According to HSE06, BaCaTi2O6 (Pmm2) (+2.4% biaxial strain in the (100) plane) has a lattice parameter a of 3.824 Å, a cell length b of 5.705 Å, a lattice constant c of 5.766 Å, a mass density of 4.873 g/cc, a mean NN distance of 1.995 Å and a shortest bond length from Ca to its first coordination sphere of 2.359 Å.
At the MS0 level, open-framework elemental silicon (Si24) (No. 63) (ε_[001] = -0.8%, uniaxial) shows a calculated bandgap of 1.1 eV. Experimentally, unstrained Si (Si24, Cmcm) has a band gap of 1.35 eV (quasi-direct).
At the r2SCAN level, Ba2Ir3Pt (Cm) shows a volume of 21 A^3/atom.
At the RPA@r2SCAN level, Ba2PdTe (R-3m) shows a formation energy from the elements of -1.3 eV atom⁻¹.
At the PBEsol level, tetragonal B$_{4}$P$_{3}$As (No. 121) (ε_[001] = -3%, uniaxial) (remark: doubtful) shows an ε$_{s}$ of 10.
At the TM level, tetragonal Pt$_{2}$PdFe$_{9}$ (No. 123) (ε_[001] = -0.5%, uniaxial) shows a density of states within about 0.4 eV of the Fermi energy of 1.024 states/eV per atom, a degree of spin polarisation around E$_{F}$ of -54.85 % and a maximum local spin moment of 2.700 Bohr magnetons.
At the PET-OMAD-S (machine-learned potential) level, monoclinic Sc$_{4}$AsTe$_{4}$ (No. 12) shows a formation energy from the elements of -1.3 eV atom⁻¹.
According to r2SCAN, hexagonal YIr$_{2}$In (No. 194) (ε_[1$\bar{1}$00] = +1.5%, uniaxial) has a lattice parameter a of 4.581 Å, a lattice constant c of 8.856 Å, a mass density of 12.28 g/cc, a mean NN distance of 2.686 Å, a shortest bond length from Ir to its first coordination sphere of 2.522 Å and a longest Ir bond length in the first coordination shell of 3.302 Å.
At the PBEsol level, tetragonal Sn$_{2}$ZrO$_{4}$ (No. 135) (at the lattice parameters of Sn$_{2}$TiO$_{4}$) shows a calculated lowest direct bandgap of 1.335 eV.
According to PBEsol, CrCo4Ga3 (P4/mmm) (at 4 GPa) has a net spin moment of 0.4 μB per atom. In the lab, CoCr0.25Ga0.75 (alloy) at ambient pressure shows a saturation moment per atom of 0.35 μB (0 K, quenched, bulk magnetic measurements).
According to HSE06, Sr4CuAg3Zn2 (Cm) (-1% biaxial strain in the (001) plane) has a strain energy of 1.229 meV/atom and a mean in-plane normal stress in the tension-positive convention of -0.733 GPa.
According to rVV10+SOC, VHf2SeS5 (Cm) has a density of states within about 0.2 eV of the Fermi energy of 0.455 states/eV per atom, a maximum local spin moment of 1.139 Bohr magnetons and a maximum magnitude of the site-projected orbital moment of 0.025 Bohr magnetons.